- In5 Sn1 (space group R32, No. 155): PBE+rVV10L (remark: doubtful: it includes the strain energy of another functional's geometry) E_form 0.0 eV/atom